At the GGA-PBEsol level, the (100) surface of CaAg2GaS4 in I-42m (6.8 Å film) shows a work function of 6.28 eV.
According to HSE, the (110) InGaAsSb surface in P4mm, tetragonal (10.8 Å film) has a work function of 4.30 eV.
According to r2SCAN+rVV10, the (100) NiZrGeAs surface in P4/nmm, tetragonal (3.7 Å film) has a work function of 4.24 eV.
At the r2SCAN+rVV10 level, As replacing S (next to 1 Re and 2 W) in a sheet of TaWReS$_6$ (1 in 30) shows a work function of 5.83 eV.
According to PBEsol+SOC, the (001) CrB-type manganese monoboride surface (8.8 Å film) has a work function of 4.54 eV.
At the HISS level, the (10-10) surface of Ti3TaIn2 in P-3m1 (12.1 Å film) shows a work function of 4.04 eV.
According to r2SCAN+SOC, the (110) Mg$_4$La$_5$Al surface in P4/mmm, tetragonal (10.9 Å film) has a work function of 3.12 eV.
According to GGA-PBEsol, the (110) V$_8$Co surface in I4/mmm, tetragonal (18.5 Å film) has a work function of 4.92 eV.